Computed values

TiO2:Zr (rutile, 1 Zr_Ti in 8 f.u.), fully strained epitaxial (101) film on MoO2, P1 phase, ideal rutile axes, monodomain, T = 0 K, fixed strain by DFT (PBEsol) (remark: the same calculation in r2SCAN+rVV10 missed its lab check; for one orientation of the dopants; the cell is polar, so this may be a frozen ferroelectric's response; undoped rutile TiO2 comes out much too soft) -> effective out-of-plane k value over ±1 MV/cm 150, induced out-of-plane polarisation at a field of 1 MV/cm, in the stiffer sense 12.40 μC/cm2, electrostatic energy density stored at 1 MV/cm in the dielectrically stiffer direction along the film normal 5.95 J/cm³
a-TiO2 with an OH site density of 4.1 sites/nm², reaction O-H* + SiMe2(NMe2)2 → O-SiMe2(NMe2)* + HNMe2 (SiMe2(NMe2)2 = bis(dimethylamino)dimethylsilane), surface cell area 1.46 nm² by r2SCAN+rVV10 (remark: not checked against measurements; one patch of a glass that a learned potential made) -> reaction energy with the products still adsorbed, referenced to the separated reactants -2.08 eV, reaction energy from the separated reactants to the separated products -1.45 eV, byproduct desorption energy, E_des 0.62 eV
an adlayer of Cp on Si-terminated HfSi(210) (axes b < c < a), 2.14 nm² cell by rev-vdW-DF2 -> Φ(θ = 3.3 nm⁻²) 3.96 eV, mean atoms-in-molecules (Bader) net charge per adsorbate at 3.3 per square nanometre -0.57 e, Φ(θ = 3.7 nm⁻²) 3.96 eV, mean atoms-in-molecules (Bader) net charge per adsorbate at 3.7 per square nanometre -0.57 e
clean TiN(100), reaction Mo(NtBu)2(NMe2)2 → Mo(NtBu)2(NMe2)* + NMe2* (Mo(NtBu)2(NMe2)2 = bis(tert-butylimido)bis(dimethylamido)molybdenum) at a full inhibitor layer of aniline (bound by aniline → C6H6N* + ½ H2; 4.5 per nm²), less one molecule per cell,, surface cell area 1.78 nm² by r2SCAN+rVV10 (remark: not checked against measurements; a higher saddle may lie on the way; from a constrained structure, not a true saddle; the inhibitors move aside, over an unknown barrier) -> saddle-point energy relative to the isolated reactants 2.21 eV, reaction barrier from the adsorbed state 2.95 eV, shift of the transition-state energy by the inhibitor, inhibited less uninhibited surface, each at its best site 5.24 eV
isolated neutral Zr–Zr diatomic system, for the lowest-energy unrestricted determinant found by scalar-relativistic r2SCAN -> ⟨S**2⟩ at r = 0.3 Å 1.00, ⟨S**2⟩ at r = 0.4 Å 2.00, ⟨S**2⟩ at r = 0.45 Å 0.00, ⟨S**2⟩ at r = 0.5 Å 0.00, ⟨S**2⟩ at r = 0.6 Å 0.00, ⟨S**2⟩ at r = 0.7 Å 0.00
gas-phase reaction CH3C(CH2)NCH2 → CH3CCH + CH2NH by PBE0-D3(BJ) (remark: not checked against measurements) -> 298 K enthalpy of reaction 165.7 kJ mol⁻¹, reaction entropy ΔS at T = 298 K and p = 1 bar 158 J/(mol K)
HF(ads) → F(ads) + H(ads) on Rh(111) with 13.9 F atoms per nm² preadsorbed, supercell area of 1.01 nm² by rev-vdW-DF2 -> stretched F-H bond length in the TS geometry (bond breaking) 1.63 Å, ν‡ (magnitude of the imaginary frequency, fixed slab) 167 1/cm, net Bader charge on the adsorbate in the activated complex -0.31 e, change in forward activation energy on including zero-point energy -0.13 eV
Al(tBu)3 adsorbed on hydroxylated α-Al2O3(0001), with 15.3 bridging OH per nm², coverage 0.73 per nm², intact by ωB97M-V//r2SCAN+rVV10 (remark: not checked against measurements; a bond of the surface opens) -> adsorption energy E_ads (negative = exothermic) -1.00 eV
amorphous InGaZnO4 (cooled at 3 K/ps), O atom (bonded to 2 In, 1 Ga and 1 Zn; to 1 In, 1 Ga and 1 Zn without the defect; 3.50 Å from the defect) at interstitial H (charge -1; as a hydroxyl; nearest metals Zn at 2.5 Å, Zn at 2.6 Å, Ga at 2.7 Å, Zn at 2.8 Å and Ga at 3.2 Å) by LAK on r2SCAN geometries (remark: such values missed their lab check; a learned potential made the glass; metals trap two of the electrons, and in HSE06 such forms are almost never as stable as charge +1; includes a lasting rearrangement of the glass) -> ¹⁷O quadrupole coupling C_Q (eQV_zz/h) 1.22 MHz
Br-covered Ir(111) at a coverage of 15.7 Br atoms/nm², starting from the clean surface, removal of one surface atom as IrBr2(g), 0.76 nm² supercell by r2SCAN+rVV10 (remark: not checked against measurements; a rebuilt layer, which a real surface needn't reach; an upper bound) -> E_rem, lowest value among the sites found, any ligands sourced from the surface 3.69 eV
single gold atom on free-standing monolayer 1H-MoS2 with O in place of both S atoms of one column by r2SCAN+rVV10 (remark: not checked against measurements) -> penetration barrier through the sheet from the landing site 5.47 eV
two-atom system of uncharged Sb and Ba in free space, energies in the center-of-mass system, collision at zero impact parameter, lowest state found by scalar-relativistic r2SCAN (remark: not checked against measurements) -> distance of closest approach at 1 eV 2.281 Å, distance of closest approach at 3 eV 2.161 Å, distance of closest approach at 10 eV 1.932 Å, distance of closest approach at 30 eV 1.652 Å, distance of closest approach at 100 eV 1.313 Å, distance of closest approach at 300 eV 1.020 Å
Ge in place of one Mo atom 0.7 Å below the Mo(111) surface by RPBE on rescaled rev-vdW-DF2 geometries (remark: the same calculation in rev-vdW-DF2 missed its lab check on pure metals) -> ΔE_sub (Ge from Ge(s), Mo to Mo(s)) -0.87 eV, segregation energy E_seg with respect to the same type of site at a depth of 5.2 Å (negative if this site is favoured) -1.34 eV
gas-phase reaction cyclo[C(C(CH2)(CH3))CHCHC(CH3)CHCH] → cyclo[C(C(CH2)(CH3))CHCHC(CH2)CHCH] + H by a collision-limit estimate on ωB97M-V//PBE0-D3(BJ) with Lindemann falloff (remark: not checked against measurements) -> log10 of the upper-bound first-order rate constant (s⁻¹) at 300 °C under 100 Pa of N2 -17.9
the 180° domain wall on (100) in polar orthorhombic (Pca21) ZrO2, with the tetragonal pattern reversed and the polar layers shifted by half a cell by r2SCAN+rVV10 (remark: not checked against measurements) -> domain wall energy per unit area 754 mJ/m², Eb for whole-wall migration by one step, oxygen staying within its cation tetrahedron 235.6 mJ/m², lattice depinning field of a rigid domain wall at 0 K for the path keeping oxygen in its cation tetrahedron 17 MV/cm, polarisation jump ΔP across the wall, oxygen not leaving its cation tetrahedron 107.4 μC/cm2, dilation across the domain wall -12 pm
first intermediate in the aqueous cleavage of the Ti-O bond of Ti(OH)3-OTi(OH)3 (a cluster model of TiO2) by HF2⁻ with NH4⁺, 3 further explicit waters, etchant at 1 mol/L, its parts already together, a path on which the metal first binds the new group; at this point: with the bond whole and a new group other than water on the metal by ωB97M-V/SMD//B3LYP-D4 -> Ti–O(leaving group) Wiberg bond index 0.91, IAO atomic charge at the Ti centre 1.55 e, IAO charge q(O) of the leaving atom -0.73 e, WBI(Ti–F, new bond) 0.69
Cu monomer on a monolayer of W strained pseudomorphically to Ru(0001) by transition-state theory on PBEsol with r2SCAN+rVV10's prefactor (remark: not checked against measurements; the added element's arrangement is assumed) -> rate constant k_hop(25 °C) per path, easiest direction 3.9e+10 s⁻¹, rate constant k_hop(100 °C) per path, easiest direction 8.4e+10 s⁻¹
gaseous IF5⁻, doublet, anion of: iodine pentafluoride by ωB97X-D3(BJ) -> minimum center–ligand bond length r(I–F) 1.980 Å, longest centre–ligand distance r_max(I–F) 2.209 Å, minimum F-I-F angle 88 °, largest angle subtended at I by two F atoms 180 °
amorphous 3:1:2 indium-gallium-zinc oxide, O atom (bonded to 2 In and 1 Ga; 3.16 Å from the defect) at interstitial H (charge -1; as a hydroxyl; nearest metals Ga at 2.4 Å, In at 2.6 Å, In at 2.7 Å, Zn at 3.3 Å and In at 3.6 Å) by HSE06 on r2SCAN geometries (remark: such values missed their lab check; a learned potential made the glass; it may ionize in a larger cell; metals trap two of the electrons, and in HSE06 such forms are almost never as stable as charge +1) -> ¹⁷O quadrupole coupling C_Q (eQV_zz/h) 6.03 MHz
an isolated pair of neutral Na and Zn atoms, lowest electronic state found, relative to the separate atoms by scalar-relativistic CCSD(T) (remark: not checked against measurements) -> energy relative to the separated atoms at R = 0.15 Å 11040.9 eV, energy relative to the separated atoms at R = 0.2 Å 6323.7 eV, energy relative to the separated atoms at R = 0.25 Å 4042.6 eV, energy relative to the separated atoms at R = 0.3 Å 2656.4 eV, energy relative to the separated atoms at R = 0.35 Å 1789.8 eV, energy relative to the separated atoms at R = 0.4 Å 1246.5 eV
pristine (010) facet of Pnma NiSi (smallest lattice constant b), F atom (bonded to Si of the surface) of reacted WF6 (split into F5W (on Si) and F (on Si)), adsorption density 0.89 nm⁻² by r2SCAN ΔSCF on r2SCAN+rVV10 geometries (remark: its lab check passed, but had no case like this; the thin slab distorts; the surface is metastable, as it has a lower form; other products may be lower) -> F 1s core-level binding energy relative to EF (calibrated against one experimental peak) 684.99 eV
reaction CHNH* → CH* + NH* on Mo/Si-terminated tetragonal MoSi2(110) by harmonic transition-state theory on r2SCAN+rVV10//rev-vdW-DF2 (remark: the same calculation in rev-vdW-DF2 missed its lab check on barriers) -> log10 of the rate constant of the forward reaction in s⁻¹ at 200 °C 1.3, log10 of the rate constant of the forward reaction in s⁻¹ at 300 °C 3.4, log10 of the rate constant of the forward reaction in s⁻¹ at 400 °C 4.9, log10 of the reverse rate constant in s⁻¹ at 300 °C, per site at unit coverages -8.7
4H-carborundum, boron at an interstitial site, lowest formation energy configuration for each q by HSE06 hybrid DFT (remark: not checked against measurements) -> trap level Et − Ev (3+/2+) 1.01 eV, d(ET − EV)/dp, +3/+2 level 7 meV/GPa, pressure coefficient of the (+3/+2) transition level relative to the conduction band, as depth below the CBM -5 meV/GPa
H on Te's site in free-standing monolayer 2H-MoTe2 by HSE06 hybrid DFT (remark: such sites, shapes and spins missed their lab check) -> total spin moment, charge state +1 0.0 μB, nearest-neighbour H–Mo distance in charge state +1 2.05 Å, net Bader charge of H in the +1 charge state -0.45 e, total spin moment, charge state 0 1 μB, nearest-neighbour H–Mo distance in charge state 0 1.90 Å, net Bader charge of H in the 0 charge state -0.42 e